DFT results

We ran r²SCAN on K2PdV2O7 (potassium palladium vanadium oxide) [#15] and found that its calculated density is 3.47 g/cm³, its decomposition energy (negative if stable) is 30 meV per atom and its E_coh per atom is 5.09 eV atom⁻¹.
When Sr2Ru2O7 (strontium ruthenium oxide) [#36] is calculated with r²SCAN, the calculated density is 5.74 g/cm³, the decomposition energy (negative if stable) is 28 meV per atom and the E_coh per atom is 5.22 eV atom⁻¹.
When Ru2Al4Si (ruthenium aluminum silicide) [#62] is calculated with r²SCAN, the calculated density is 5.26 g/cm³, the decomposition energy (negative if stable) is 106 meV per atom, the E_coh per atom is 5.07 eV atom⁻¹ and the Fermi-level density of states is 0.33 per eV per atom.
When B2Be2GeO7 [#44] is calculated with r²SCAN, the calculated density is 3.82 g/cm³, the decomposition energy (negative if stable) is 91 meV per atom and the E_coh per atom is 6.05 eV atom⁻¹.
When CN2Nb2Sc [#164] is calculated with r²SCAN, the calculated density is 6.75 g/cm³, the decomposition energy (negative if stable) is 62 meV per atom, the E_coh per atom is 7.08 eV atom⁻¹ and the Fermi-level density of states is 0.25 per eV per atom.
When beryllium silicon nitride [#115] is calculated with r²SCAN, the calculated density is 3.27 g/cm³, the decomposition energy (negative if stable) is 9 meV per atom and the E_coh per atom is 5.90 eV atom⁻¹. As measured, BeSiN2 (wurtzite, P63mc) has a density of 3.24 g/cm³ (calculated from lattice parameters, X-ray).
We ran r2SCAN+rVV10 on SrCu2SiTe4 [I-42m] and found that its calculated density is 5.52 g/cm³, its decomposition energy (negative if stable) is 111 meV per atom and its E_coh per atom is 3.61 eV atom⁻¹.
When ScZrN2 (scandium zirconium nitride) [#166] is calculated with r²SCAN, the calculated density is 5.82 g/cm³, the decomposition energy (negative if stable) is 11 meV per atom, the E_coh per atom is 6.91 eV atom⁻¹ and the Fermi-level density of states is 0.24 per eV per atom.
We ran r²SCAN on LiMgB3 (lithium magnesium boride) [#166] and found that its calculated density is 2.00 g/cm³, its decomposition energy (negative if stable) is 42 meV per atom, its E_coh per atom is 4.55 eV atom⁻¹ and its Fermi-level density of states is 0.21 per eV per atom.
When Be4HgSe3Te [#156] is calculated with r²SCAN, the calculated density is 5.58 g/cm³, the decomposition energy (negative if stable) is 67 meV per atom, the E_coh per atom is 3.50 eV atom⁻¹ and the Fermi-level density of states is 0.07 per eV per atom.
We ran r²SCAN on Li2Ge2(AsO6)(AsO4) [R3] and found that its calculated density is 4.13 g/cm³, its decomposition energy (negative if stable) is 91 meV per atom and its E_coh per atom is 4.48 eV atom⁻¹.
When ordered In0.5Al0.5Sb [#122] is calculated with r2SCAN+rVV10, the calculated density is 5.04 g/cm³, the decomposition energy (negative if stable) is -2 meV per atom and the E_coh per atom is 3.22 eV atom⁻¹.
We ran r²SCAN on Na2ScAlS4 [P2/m] and found that its calculated density is 2.69 g/cm³ and its E_coh per atom is 4.37 eV atom⁻¹.
When Nb3V2O6 (niobium vanadium oxide) [#193] is calculated with r2SCAN+U, the calculated density is 6.48 g/cm³, the decomposition energy (negative if stable) is 121 meV per atom and the Fermi-level density of states is 0.39 per eV per atom.
When LiGaTi2O6 (lithium gallium titanium oxide) [#146] is calculated with r²SCAN, the calculated density is 4.50 g/cm³, the decomposition energy (negative if stable) is 40 meV per atom and the E_coh per atom is 5.94 eV atom⁻¹.
We ran r²SCAN on Sn4Ge25 (tin germanide) [#82] and found that its calculated density is 5.41 g/cm³, its decomposition energy (negative if stable) is 68 meV per atom, its E_coh per atom is 3.71 eV atom⁻¹ and its Fermi-level density of states is 0.23 per eV per atom.